First-principles data

At the DFT (r2SCAN) level, rhombohedral F3Fe (R-3c) (remark: not the ground state) shows a largest spin moment on one atom of 4.328 μB. In experiments on F3Fe (R-3c), the ordered moment is 4.45 μB (rhombohedral, for Fe, neutron diffraction).

At the DFT (r2SCAN) level, Nb substituting for Ta in Cs2TaCl6 (Fm-3m) (1 in 4) shows a lattice constant a of 10.36 Å, a mean distance from the doped site to its 6 nearest neighbours of 2.443 Å and a change in volume per atom of 0.102 %.

According to MACE-MPA-0 (machine-learned potential), the (0001) facet of Fe2Ni (P-3m1) (9.8 Å slab) has a surface energy of 2.58 J/m².

At the PW91 level, the (100) facet of tetragonal HfO2 (3.6 Å slab) shows a theoretical smallest direct gap of 3.888 eV. Measurements on bulk HfO2 (phase not stated) find a smallest direct gap of 5.9 eV.

At the PBE+D3(BJ) level, a Zn atom occupying an In lattice site (Zn_{In}) in ordered In0.25Ga0.75Se (P3m1) (1-in-4 replacement) (remark: doubtful) shows a net spin moment of the cell of 0.168 μB and a largest spin moment on one atom of 0.010 μB.

At the HSEsol level, a two-dimensional crystal of S3Sb2 (R-3m) (number of layers: 2) shows an ionization potential of 6.05 eV.

According to r²SCAN+rVV10, a neutral W vacancy (next to 6 S) in WSSe (P-6m2) (24-atom cell) (remark: doubtful: the moment doesn't fit the electron count, so bands are partly filled on this k-mesh) has a net spin moment of the cell of 1.438 μB and a largest spin moment on one atom of 0.112 μB.

According to DFT (PBEsol), a neutral Ta vacancy (V_{Ta}) in ordered Ta0.2Nb0.8N (P-6m2) (40-atom host supercell) has a density of states within about 0.4 eV of the Fermi level of 0.230 states/eV per atom.

At the MS2 level, the (10-10) facet of w-BN (8.8 Å slab) (remark: doubtful: it includes the strain energy of another functional's geometry) shows a surface energy of 2.23 J/m².

At the DFT (PBE) level, a Pt atom occupying a Pd lattice site (Pt_{Pd}) in testibiopalladite (PdSbTe) (1-in-8 replacement) shows a lattice constant a of 6.637 Å, a mean distance from the doped site to its 6 nearest neighbours of 2.743 Å and a change in volume per atom of -0.011 %.

According to DFT (PBEsol), a neutral Ti vacancy (V_{Ti}) in Al6NbTi (Cmmm) (32-atom supercell, referenced to the pure elements) has a formation energy of 2.51 eV.

According to DFT (PBEsol), Te substituting for P (next to 1 Al and 3 Ga) in GaAlP2 (R3m) (1 in 14) has a lattice constant a of 3.879 Å, a lattice constant c of 19.13 Å, a mean distance from the doped site to its 4 nearest neighbours of 2.660 Å and a change in volume per atom of 2.339 %.

According to DFT (PBEsol), Ba2O6SnZr (Fm-3m) has a shear modulus (Hill average) of 95.43 GPa, a Young's modulus (Hill average) of 238.6 GPa, an energy of mixing from BaZrO3 and BaSnO3 in the Pm-3m structure of -29.12 meV/atom, a Poisson's ratio (Hill average) of 0.250, a longitudinal speed of sound in a polycrystal of 6.527 km/s and a transverse speed of sound in a polycrystal of 3.767 km/s.

At the SevenNet-0 (machine-learned potential) level, Al2AsBi2In (Cm) shows a formation energy of -0.08 eV per atom.

At the DFT (PBE) level, Au3GaIn2Sb2 (Pmm2) shows a density of 9.324 g/cm³, a mean distance to the nearest neighbour of 2.722 Å, a lattice constant a of 4.866 Å, a lattice constant b of 8.195 Å, a lattice constant c of 5.063 Å and a mean distance from In to its 4 nearest neighbours of 2.857 Å.

At the DFT (PBEsol) level, CdGeSn4S3Se3 (P2/m) shows a density of 5.839 g/cm³, a mean distance to the nearest neighbour of 2.823 Å, a lattice constant a of 7.052 Å, a lattice constant b of 4.056 Å, a lattice constant c of 9.872 Å and a β of the conventional cell of 90.66 °.